DFT results

crystal, theory, energy relative to the starting structure [eV]
"Si: silicon with 4 H added, structure a4dc60", r²SCAN, -3.30